Calculated properties

[RPBE//r2SCAN+rVV10] GaAs(110) + 17.7 O/nm² (adsorbed on the bare surface), reaction H2O(g) → O(surface) + H2(g), cell area 1.35 nm² (remark: r2SCAN+rVV10 missed its lab check on metals; a rebuilt layer, which a real surface needn't reach): mean ΔE_rxn from zero up to this coverage = 0.38 eV